## low-density a-InGaZnO₄ (ρ = 5.24 g/cm³), O atom (bonded to 2 In and 1 Zn; to 2 In and 2 Zn without the defect; 2.39 Å from the defect) at an O vacancy with one H 4.2 Å away (charge -1; as H on metal; the missing O was bonded to 2 In and 1 Zn; the metals nearest to the vacant site are In at 1.6 Å, In at 1.8 Å, Zn at 2.2 Å, Zn at 2.6 Å and In at 3.4 Å)
HSE06 on r²SCAN geometries results
remark: such values missed their lab check; a learned potential made the glass; metals trap two of the electrons, and in HSE06 such forms are almost never as stable as charge +1
quadrupole coupling C_Q of ¹⁷O: 3.70 MHz

## bare Au(111), ordered monolayer of the phosphonic acid C11H26NO3P (R-PO(OH)2 → RPO3H* + ½ H2, R = 11-aminoundecyl), 4.58 molecules per nm², 1 per cell
r²SCAN+rVV10 on rev-vdW-DF2 geometries results
remark: this kind of calculation missed its lab check; such changes were mostly too negative; without the herringbone reconstruction
change in work function on coating: -0.98 eV

## bare Ir(111), band of the up-and-down vibration of H bonded to three Ir (one mode per cell) at the reacting site before the step OMe* + H* → MeOH (earlier: MeOH dissociates at a bond to H), 1.0 nm² cell
rev-vdW-DF2 results
remark: such values missed their lab check in r2SCAN+rVV10
harmonic wavenumber: 1140 cm-1

## BPSG with an atomic ratio B:P:Si = 3:2:14 (modeled as Si₂₈B₆P₄O₇₅), reaction P=O + HCl → P(Cl)-OH of one molecule with one P=O bond, at one 1.45 Å bond picked for a low transition state, with the attacked P bonded to 4 O, and the double bond's O to 1 P, with the molecule beside it, before it reacts
r²SCAN+rVV10 results
remark: the glass is a bond-switching model
Bader charge of the attacked P: 3.80 e
Bader charge of the double bond's O: -1.45 e
Bader charge of the molecule's Cl: -0.47 e
Bader charge of the transferred H: 0.43 e

## N_i near the SiO₂/Si(001) interface in model 2, 1.3 Å into the Si from interface 1, bonded to 3 Si at charge +1, bonded to 3 Si at charge -1
HISS results
remark: one site in one model; a metastable level in HSE06; includes a wider rearrangement of the stack; the defect moves or rebonds away from this site; the same calculation in HSE06 missed its lab check
transition level above valence band of Si (+1/0): 1.01 eV
transition level above valence band of Si (0/-1): 1.09 eV

## CHCHCHCHCH* → CHCHCHCHC* + H* on the Si-terminated Mo₅Si₃(110) surface
RPBE//rev-vdW-DF2 results
activation barrier from the adsorbed reactant: 0.85 eV

## C on O's site with added H near the interface of amorphous HfO2 on amorphous InGa3Zn2O8, 0.1 Å into the amorphous HfO2 from interface 1
HSE06 results
remark: one site in one model; includes a wider rearrangement of the stack; its depth differs with its charge; the passivant doesn't stay bonded at the defect; not checked against measurements
binding energy (positive if bound) relative to a free H atom (charge +3 before and after): 3.31 eV

## a shorted capacitor of polar (Pca21) Hf0.5Zr0.5O2 (001) between Ti-ended TiN(111) electrodes, 8 cation planes thick, ordered alloy, rock-salt TiN strained to fit the film, single domain, polarization counted from cubic fluorite, with Ge in place of all the outermost cations at its top interface, polarized toward the top interface
RPBE on r²SCAN+rVV10 geometries results
remark: not checked against measurements; an interface reacted
out-of-plane electric field in the film (negative if it opposes the polarization): 3.9 MV/cm

## slab model of the monoclinic HfO₂ (-111) surface (P21/c, free-standing, 6 cation layers), adsorbate 2 H₂O on each face, 2 La on Hf site(s) and 1 O vacancy per 44 Å² surface cell, dopants in the second cation layer from a face
r²SCAN+rVV10 results
remark: not checked against measurements; sensitive to the arrangement of H; the k-mesh can miss a band edge
ionisation energy (face near the dopants): 6.13 eV
ionisation energy (far face): 6.46 eV
electron affinity (face near the dopants): 1.70 eV
electron affinity (far face): 2.03 eV
computed band gap (counting any surface states): 4.43 eV

## a-In-Ga-O (cation ratio In:Ga = 2:1), O atom (bonded to 2 In and 1 Ga; 2.57 Å from the defect) at an O vacancy holding one H (charge +1; as H on metal; the missing O was bonded to 4 In; nearest metals In at 2.1 Å, In at 2.1 Å, In at 2.4 Å, In at 2.5 Å and Ga at 3.4 Å)
LAK on r²SCAN geometries results
remark: such values missed their lab check; a learned potential made the glass
quadrupole coupling C_Q of ¹⁷O: 3.83 MHz

## diamond-cubic Ge (Fd-3m), Ag on Ge's site, at the measured lattice, charge -2, spin 1/2, about Cs symmetry, nucleus: Ge with 4 Ge at 2.44 to 2.45 Å, 3.99 Å from the atom with the most spin, mean of 3 alike
DD-PBE0 on HSE06 geometries results
remark: probably depends on the cell's size; sensitive to the k-mesh; the isotropic part lacks core polarization
isotropic ⁷³Ge hyperfine coupling a: -6.15 MHz
axial ⁷³Ge hyperfine coupling b (A∥ = a + 2b): -1.19 MHz

## amorphous indium gallium zinc oxide with an atomic ratio of In:Ga:Zn = 3:1:2, In atom (with a share of the trapped electrons; neighbours O at 2.18, 2.24 and 2.33 Å; nearest metal Zn at 3.04 Å; 1.95 Å from the defect) at an O vacancy holding one H (charge -1; as H on metal; the missing O was bonded to 3 In; nearest metals In at 1.9 Å, In at 2.2 Å, In at 2.2 Å, Zn at 3.5 Å and Zn at 3.5 Å)
r²SCAN results
remark: such values missed their lab check, which had only other elements; a learned potential made the glass; it may ionize in a larger cell; metals trap two of the electrons, and in HSE06 such forms are almost never as stable as charge +1; includes a lasting rearrangement of the glass
quadrupole coupling C_Q of ¹¹⁵In: 179 MHz
field-gradient asymmetry η: 0.51

## a-In-Ga-O (cation ratio In:Ga = 1:2), 108 O atoms, quenched sample no. 4, free of defects
r²SCAN with semicore states results
remark: such values missed their lab check; a learned potential made the glass
mean size of the quadrupole coupling C_Q of ¹⁷O (over all): 4.51 MHz
mean size of the quadrupole coupling C_Q of ¹⁷O (over the 79 bonded to 3 metals): 5.16 MHz
mean size of the quadrupole coupling C_Q of ¹⁷O (over the 27 bonded to 4 metals): 2.51 MHz

## the reaction Ru(cod)(CO)3* → Ru(CO)3* + cod* on Ru(0001) precovered with 7.5 O per nm², 1.59 nm² cell, cod: 1,5-cyclooctadiene
harmonic transition-state theory on rev-vdW-DF2 results
remark: this method missed its lab check on clean surfaces' barriers; the barrier may be far too high, as the path may not begin at the reactant's lowest pose; only an estimate, as no saddle converged; may be too fast, as any rise to the separated fragments isn't counted
log10 of the reaction probability per collision from the gas (300 °C, if the layer doesn't block it): 0.0

## Ta₃N₅ in the amorphous state, reaction Ta-N + HCl → Ta-Cl + H-N of one molecule with one Ta-N bond, molecule-free reference at a typical 2.04 Å bond, attacked Ta 5-fold coordinated by N, leaving N bound to 4 Ta at 97°, 98° and 140° to the bond
r²SCAN+rVV10 results
remark: a learned potential made the glass
Bader charge of the attacked Ta: 2.53 e
Bader charge of the leaving N: -1.60 e

## a-In-Zn-O (cation ratio In:Zn = 1:1), O atom (bonded to 1 In and 2 Zn; 3.08 Å from the defect) at an O vacancy (charge 0; the missing O was bonded to 1 In and 2 Zn; nearest metals Zn at 1.7 Å, In at 1.8 Å, Zn at 2.3 Å, Zn at 3.4 Å and Zn at 3.5 Å)
r²SCAN results
remark: such values missed their lab check; a learned potential made the glass; the structure isn't a minimum in HSE06
quadrupole coupling C_Q of ¹⁷O: 4.67 MHz
field-gradient asymmetry η: 0.52

## amorphous indium gallium zinc oxide with an atomic ratio of In:Ga:Zn = 2:2:1, O atom (neighbours Ga at 1.86 Å (which has 4 O), Zn at 1.95 Å (4 O), Zn at 1.97 Å (4 O)), quenched, defect-free, sample ID 5, 1 eV broadening applied, energy calibrant: measured ZnO peak
r²SCAN with a full core hole results
remark: such values missed their lab check; a learned potential made the glass
onset of the O K-edge absorption (where the cross-section reaches 0.25 Mb): 532.32 eV
centroid of the O K-edge absorption (over 528 to 548 eV): 538.45 eV
peak energy of the O K-edge absorption (1st of 2 peaks): 535.5 eV
peak energy of the O K-edge absorption (2nd of 2 peaks): 538.9 eV

## amorphous indium gallium zinc oxide with an atomic ratio of In:Ga:Zn = 2:1:3, O atom (bonded to 4 Zn; 3.24 Å from the defect) at interstitial H (charge -1; as H on metal; nearest metals Zn at 1.6 Å, In at 1.9 Å, In at 3.1 Å, In at 3.3 Å and Zn at 3.5 Å)
r²SCAN results
remark: not checked against measurements; a learned potential made the glass; usually not the lowest form at this charge; without the cell's charged background, about 0.2 eV higher per unit of positive charge; with the core hole its sign may differ
initial-state O 1s binding-energy shift (relative to its element's mean in the defect-free film): 0.19 eV
initial-state O 1s binding-energy shift (relative to the same atom without the defect): -0.24 eV

## clean (0001) surface of β-Si₃N₄, C atom (in C2F3; bonded to 2 F and C, and to Si of the surface) of reacted hexafluorobutadiene (split into C2F3 (on N and Si), C2F2 (on N and Si) and F (on Si)), surface coverage 0.67 nm⁻²
r²SCAN ΔSCF on r²SCAN+rVV10 geometries results
remark: its lab check passed, but had no case like this; the surface is metastable, as it has a lower form; other products may be lower; less sure, as electrons probably drifted into a level that the hole pulls down
core-level C 1s binding energy (from the vacuum level of the adsorbate-free surface, calibrated to one measured line): 294.54 eV

## gas-phase dissociative ionization e⁻ + Sc(OH)(OEt)2 → Sc(OEt)2⁺ + OH + 2 e⁻
ωB97M-V//ωB97X-D3(BJ) results
remark: not checked against measurements
thermochemical threshold energy at 0 K: 10.98 eV

## uncovered (111) face of copper, C atom (in C2H6N; bonded to 3 H and N; one of 2 alike) of reacted Sn(NMe2)4 (split into C6H18N3Sn (on Cu) and C2H6N (on Cu)), surface coverage 0.67 nm⁻²
RPBE ΔSCF on r²SCAN+rVV10 geometries results
remark: not checked against measurements; other products may be lower
core-level C 1s binding-energy shift (relative to C bonded to 3 H and N in gaseous Sn(NMe2)4, after adding the adsorbate-free surface's work function): -1.31 eV

## a-SiO₂ terminated by OH at an areal density of 4.1 nm⁻², band of the Si-O stretch of O bonded to Ru and Si (mixed with the Si-O stretch of OH bonded to Si; the lower in wavenumber of 2 such; one mode per cell) at the reacting site after the step O-H* + O-Ru(C5H5)* → (O)2Ru* + CpH (earlier: RuCp2 binds at O-H and loses Cp as CpH), cell area 1.5 nm²
r²SCAN+rVV10 results
remark: such values missed their lab check in r2SCAN+rVV10; one small patch, and a learned potential made the glass; the product may have lower forms
harmonic wavenumber: 906 cm-1
harmonic wavenumber with D in place of H: 901 cm-1

## intact C-O bond near the SiO₂/4H-SiC interface on the (1-100) face, 0.4 Å into the amorphous SiO2 from interface 1, total charge 0, reaction: C-O + H2 → C-H + H-O
HISS results
remark: one path at one site in one model; may include a change elsewhere in the stack; not checked against measurements
energy of the initial state relative to the neutral site alone and H2 in the gas: 0.34 eV
energy of the transition state relative to the neutral site alone and H2 in the gas: 3.09 eV
energy of the final state relative to the neutral site alone and H2 in the gas: -1.32 eV

## Ga₂O₃ in the amorphous state, Ga atom (with a share of the trapped electrons; neighbours O at 1.82, 1.90 and 2.01 Å; nearest metal Ga at 2.48 Å; 1.53 Å from the defect) at an O vacancy with one H 2.6 Å away (charge -1; as H on metal; the missing O was bonded to 4 Ga; the metals nearest to the vacant site are Ga at 1.5 Å, Ga at 1.8 Å, Ga at 2.3 Å, Ga at 2.3 Å and Ga at 3.3 Å)
LAK ΔSCF on r²SCAN geometries results
remark: not checked against measurements; a learned potential made the glass; metals trap two of the electrons; without the cell's charged background, about 0.2 eV higher per unit of positive charge
core-level Ga 2p binding-energy shift (relative to its element's mean in the defect-free film): -0.96 eV

## bixbyite indium(III) oxide (Ia-3), N_O-Ga_In pair, charge +2, spin 1/2, on the In site with 6 O at a mean 2.19 Å, about C1 symmetry, nucleus: N with 1 O at 1.36 Å, 1 Ga at 1.92 Å and 1 In at 2.54 Å, part of the defect and with the most spin
HSE06 results
net p spin on the atom (in its PAW sphere): 0.466 electrons

## TaC(100)-supported Re_5 cluster (bare support), unreacted on the surface
GGA-PBEsol results
remark: the same calculation in r2SCAN+rVV10 missed its lab check
energy of the heaped or upright form less the flat-lying form: -0.58 eV

## reaction Cu(iPr-amd)* + H* → Cu* + HiPr-amd* on Al-terminated θ-CuAl2(001) precovered with 16.4 H per nm², 1.83 nm² cell, HiPr-amd: N,N'-diisopropylacetamidine, iPr-amd: N,N'-diisopropylacetamidinate
rev-vdW-DF2 results
remark: the barrier may be too high, as the path starts above the reactants' lowest state; the surface itself rearranges; the layer rearranges into a higher form than its reference, and a lower one may exist; may include a further rebuilding of the surface; the barrier may be too low, as DFT didn't follow the whole path
Cu-N distance in the transition state (breaking bond): 2.25 Å
N-H distance in the transition state (forming bond): 1.53 Å
magnitude of the transition state's imaginary frequency (rigid slab): 1227 cm-1
net Bader charge on the adsorbate in the transition state: -1.23 e
zero-point correction to the forward barrier: -0.07 eV

## a-In-Zn-O (cation ratio In:Zn = 5:1), O atom (bonded to 4 In; 2.76 Å from the defect) at interstitial H (charge +1; as a hydroxyl; nearest metals Zn at 2.3 Å, Zn at 2.3 Å, In at 2.5 Å, In at 2.6 Å and In at 2.7 Å)
r²SCAN results
remark: not checked against measurements; a learned potential made the glass; without the cell's charged background, about 0.2 eV higher per unit of positive charge; with the core hole its sign may differ
initial-state O 1s binding-energy shift (relative to its element's mean in the defect-free film): -0.12 eV
initial-state O 1s binding-energy shift (relative to the same atom without the defect): 0.05 eV

## the second intermediate in the aqueous cleavage of the Si-N bond of Si(NH2)2(OH)-N(SiH3)2 (a cluster model of silicon nitride) by HF with HCl, 3 further explicit waters, etchant at 1 mol/L, its parts already together, associative path; at this point: adduct
B3LYP-D4/C-PCM results
Si-N distance (bond to the leaving group): 1.741 Å
Si-F distance (new bond): 1.647 Å
angle between the new bond and the bond to the leaving group: 113 degrees

## a-Ga-Zn-O (cation ratio Ga:Zn = 1:5), Ga atom (bonded to 4 O and 1 H; to 5 O without the defect; 1.83 Å from the defect) at an O vacancy holding one H (charge -1; as H on metal; the missing O was bonded to 1 Ga and 3 Zn; nearest metals Zn at 1.6 Å, Zn at 2.2 Å, Zn at 2.2 Å, Ga at 2.3 Å and Zn at 3.3 Å)
r²SCAN results
remark: not checked against measurements; a learned potential made the glass; it may ionize in a larger cell; metals trap two of the electrons, and in HSE06 such forms are almost never as stable as charge +1; without the cell's charged background, about 0.2 eV higher per unit of positive charge; with the core hole its sign may differ
initial-state Ga 1s binding-energy shift (relative to its element's mean in the defect-free film): 0.00 eV
initial-state Ga 1s binding-energy shift (relative to the same atom without the defect): 0.12 eV

## vapor-phase ligand metathesis of CrO₂Cl₂ with AlH(CH₃)₂ giving CrH(O)₂Cl and Al(CH₃)₂Cl
transition-state theory with Eckart tunneling on CCSD(T)//ωB97X-D3(BJ) results
remark: not checked against measurements; one step's saddle wasn't found in DFT; overstated, as the saddle lies below the reactants; its basis overbinds saddles with such heavy atoms, so the barrier is probably too low
log10 of the rate constant in cm³ molecule⁻¹ s⁻¹ (100 °C, high-pressure limit): -12.8
log10 of the rate constant in cm³ molecule⁻¹ s⁻¹ (200 °C, high-pressure limit): -13.2
log10 of the rate constant in cm³ molecule⁻¹ s⁻¹ (300 °C, high-pressure limit): -13.5
log10 of the rate constant in cm³ molecule⁻¹ s⁻¹ (400 °C, high-pressure limit): -13.6

## a-Ga-Zn-O (cation ratio Ga:Zn = 2:1), Ga atom (with a share of the trapped electrons; neighbours O at 1.89, 1.90 and 1.97 Å; nearest metal Ga at 2.43 Å; 1.75 Å from the defect) at an O vacancy holding one H (charge -1; as H on metal; the missing O was bonded to 3 Ga; nearest metals Ga at 1.2 Å, Ga at 1.8 Å, Ga at 2.8 Å, Ga at 2.9 Å and Zn at 3.5 Å)
r²SCAN results
remark: a learned potential made the glass; metals trap two of the electrons
gain of s electrons in the atom's sphere (relative to the same atom without the defect): 0.12